Calculated properties

compound  space group  case  method  result
Zr$_2$Mn$_5$Sn$_3$  P4mm  -  DFT (r2SCAN)  site magnetic moment (max.) 4.00 μB; net magnetization 0.69 T; absolute value of the spin polarization at E$_F$ 17 %; energy gain of the FM state over the most stable alternative spin configuration -94 meV per magnetic atom
Sn$_2$(PO$_4$)F  P2$_1$  spin-paired calculation  r2SCAN+rVV10  mass density 4.71 g cm⁻³; cohesion energy 4.94 eV atom⁻¹
Fe$_5$Al$_6$Si$_2$  I-43m  -  DFT (r2SCAN)  modulus of rigidity (G) 71 GPa; elastic modulus 182 GPa
CaNiAu$_5$As$_3$  Pmn2$_1$  -  DFT (r2SCAN)  mass density 11.35 g cm⁻³; energy relative to competing phases 129 meV per atom; cohesion energy 3.50 eV atom⁻¹; total density of states (TDOS) at E$_F$ 0.45 per eV per atom
Al2WN4  Pc  -  DFT (r2SCAN)  enthalpy of formation -0.98 eV atom⁻¹
Co$_2$Sc$_2$Se$_5$  P-1  -  r2SCAN+rVV10  site magnetic moment (max.) 2.18 μB; net magnetization 0.00 T
ThFe$_3$Ni$_2$  P6/mmm  -  DFT (r2SCAN)  bulk modulus K 144 GPa
CuInSnGeAs$_4$  I-4  -  HSE06 with spin-orbit coupling  E$_g$(HSE06) − E$_g$(HSE06+SOC) 0.11 eV
AlHTe  Pnnm  -  r2SCAN+rVV10  net magnetic moment μ 0.00 μ_B/atom
CrBF$_6$  P-1  -  r2SCAN+U  site magnetic moment (max.) 2.39 μB; net magnetization 0.00 T; energy gain of the FM state over the most stable alternative spin configuration -9 meV per magnetic atom
Ti2RuO7  P21/c  -  r2SCAN+rVV10  enthalpy of formation -2.31 eV atom⁻¹
V8O9  R-3c  -  r2SCAN+U  modulus of rigidity (G) 101 GPa; elastic modulus 254 GPa
Co$_2$ClF$_3$  P2/m  -  r2SCAN+U+rVV10  V/N 13.8 Å^3/atom
KNaVTcO$_6$  P4/nmm  -  a learned potential, on a structure that the potential relaxed and DFT didn't  equilibrium volume V$_0$ from ML force field relaxation only (no DFT relaxation) 10.92 Å^3/atom; MLIP formation energy (MLIP-relaxed structure, no DFT relaxation) -1.971 eV atom⁻¹; MLIP energy above competing phases (MLIP-relaxed structure, no DFT relaxation) 120 meV per atom
Mg$_2$ZrB$_4$O$_{10}$  Pc  -  hybrid DFT (HSE06)  theoretical smallest direct band-gap energy E$_g$,dir 5.58 eV
RbTlFeCrVO$_5$(PO$_4$)  Pnma  -  r2SCAN+U  modulus of rigidity (G) 20 GPa; elastic modulus 52 GPa
Nb4Ga2C  Fd-3m  -  DFT (r2SCAN)  modulus of rigidity (G) 110 GPa; elastic modulus 280 GPa
ZnMoN$_2$  R3m  -  DFT (r2SCAN)  mass density 7.48 g cm⁻³; cohesion energy 4.60 eV atom⁻¹
LaYRhAl$_4$Si$_2$  P4/nmm  -  DFT (r2SCAN)  modulus of rigidity (G) 61 GPa; elastic modulus 150 GPa
Ti$_5$Si$_2$O  C2/c  -  DFT (r2SCAN)  enthalpy of formation -1.20 eV atom⁻¹
Cr$_4$TcMn$_5$H$_{10}$  P4/mmm  (110) slab  DFT (r2SCAN)  surface energy 1.37 J m-2
Tl$_2$WO$_6$  P321  -  r2SCAN+rVV10  mass density 9.67 g cm⁻³; energy relative to competing phases 35 meV per atom; cohesion energy 4.83 eV atom⁻¹
zinc-blende LiI  F-43m  -  r2SCAN+rVV10  net magnetic moment μ 0.00 μ_B/atom
Mn7Os2Ir2Ga  I-4m2  -  SCAN  net magnetic moment μ 0.23 μ_B/atom